γ-magnesium orthogermanate, (110) biaxial strain, ε = +2%
functional: GGA-PBEsol
strain-induced change in total energy: 8.069 meV per atom
mean biaxial stress (tension positive): 6.659 GPa

cubic Co₃Te₄ (Fd-3m, No. 227), (001) biaxial strain, ε = +2%
functional: SevenNet-l3i5 (machine-learned potential)
strain-induced change in total energy: 7.435 meV per atom
mean biaxial stress (tension positive): 2.833 GPa

trigonal Al₃CuCo (P3m1, No. 156), (11-20)-plane biaxial strain: +2%, cell clamped out of plane
functional: GGA-PBEsol
remark: doubtful
strain-induced change in total energy: 10.62 meV per atom

monoclinic Al₄Ga₄N₇P (Cm, No. 8), (010) biaxial strain, ε = +2.4%
functional: GGA-PBEsol
strain-induced change in total energy: 14.31 meV per atom
mean biaxial stress (tension positive): 7.856 GPa

rhombohedral ordered Mg₀.₅Zn₀.₅O (R3m, No. 160), (10-10) biaxial strain, ε = +2%
functional: rigid-ion Morse (force field)
strain-induced change in total energy: 4.719 meV per atom
mean biaxial stress (tension positive): 3.182 GPa

tetragonal CuW (P4/mmm, No. 123), (001) biaxial strain, ε = -2%
functional: PET-OMAD-S (machine-learned potential)
strain-induced change in total energy: 11.96 meV per atom
mean biaxial stress (tension positive): -7.182 GPa

orthorhombic ordered SnS₀.₈Se₀.₂ (Immm, No. 71), (001) biaxial strain, ε = -2%
functional: DFT-LDA
strain-induced change in total energy: 7.408 meV per atom
mean biaxial stress (tension positive): -2.575 GPa

tetragonal AlTlSe₂ (I4/mcm, No. 140), (100) biaxial strain, ε = +0.75%
functional: DFT-LDA
strain-induced change in total energy: 0.649 meV per atom
mean biaxial stress (tension positive): 0.628 GPa

ZrTiO4 (Pmn21), -1% biaxial strain in the (001) plane
functional: GGA-PBEsol
strain-induced change in total energy: 1.207 meV per atom
mean biaxial stress (tension positive): -0.976 GPa

tetragonal ordered Hf₀.₅Zr₀.₅O₂ (P-4m2, No. 115), (001)-plane biaxial strain: -2.25%, cell clamped out of plane
functional: GGA-PBEsol
strain-induced change in total energy: 23.21 meV per atom
mean biaxial stress (tension positive): -15.37 GPa

monoclinic ordered Ta₀.₅Nb₀.₅VO₅ (Pm, No. 6), (100) biaxial strain, ε = -1.2%
functional: GGA-PBEsol
strain-induced change in total energy: 4.182 meV per atom
mean biaxial stress (tension positive): -4.260 GPa

monoclinic SnRu₂SeS₂ (Pc, No. 7), [010] axis strained uniaxially by +3%
functional: GGA-PBEsol
strain-induced change in total energy: 11.54 meV per atom
uniaxial tensile stress (negative in compression): 7.067 GPa